Calculations on one molecule of H2O on a suspended monolayer h-BN membrane lacking one nitrogen atom and the three atoms bonded to it (all 6 pore-rim atoms replaced by oxygen) (at the equilibrium physisorption geometry) with r2SCAN+rVV10 yield a maximum displacement of the membrane atoms of 0.16 Å and a net spin moment of 0.00 μB.